gas-phase insertion reaction of SiF2 with BBr3 giving BBr2SiBrF2 by ωB97X-D3(BJ) → first reactant's reacting B–Br bond length 1.89 Å, BO_Mayer(B–Br) of the reacting bond in reactant 1 1.38, Hirshfeld charge of B in the first reactant 0.09 e